According to PET-OMAD-S (machine-learned potential), RbCdP (P-6m2) has a bulk modulus B of 30 GPa. According to WC, Pb3SeTe2 (Immm) has a calculated bandgap energy of 0.48 eV. According to r2SCAN, rhombohedral Cr3N2 (R-3m) (in the Mo3N2 lattice) has a lowest q = 0 optical phonon frequency ν_opt (minus sign if imaginary) of 125.4 1/cm. According to PBEsol, tetragonal Zr3CuZn2 (P4/mmm) (in the Ti3CuZn2 lattice) has a density of states within about 0.2 eV of the Fermi energy of 0.745 states/eV per atom.